DFT results

With r2SCAN meta-GGA, we obtain for a Si vacancy near the interface of SiO2 on 4H-SiC(11-20) (3.8 Å into the 4H-SiC from interface 1, at a site bonded to 4 C) (remark: one site in one model; the same calculation in HSE06 missed its lab check) an ε(-1/-2) − E$_{VBM}$, 4H-SiC of 2.02 eV and an ε(-2/-3) − E$_{VBM}$, 4H-SiC of 2.52 eV.